DFT results

Task: estimate the HSE06 result for Ti2Te3 (R-3).
Answer: DOS near EF (about ±0.4 eV) 0.472 states/eV per atom

Q: What does vdW-DF2 give for a neutral iridium vacancy (site 1 of 3) in orthorhombic Ti6WIr5 (Cmmm, no. 65) (36-atom cell)?
A: The DOS near EF (about ±0.4 eV) is 0.768 states/eV per atom.